Simulation summary

With HSE06 on r2SCAN geometries, we obtain for an O atom (bonded to 1 In, 1 Ga and 2 Zn; 2.87 Å from the defect) at interstitial H (charge -1; as a hydroxyl; nearest metals Zn at 2.3 Å, Zn at 2.4 Å, Ga at 3.0 Å, In at 3.0 Å and Zn at 3.0 Å) in low-density non-crystalline InGaZnO4 (mass density 5.53 g/cm³) (remark: such values missed their lab check; a learned potential made the glass; metals trap two of the electrons, and in HSE06 such forms are almost never as stable as charge +1; includes a lasting rearrangement of the glass) a ¹⁷O quadrupolar coupling constant C_Q of -1.62 MHz.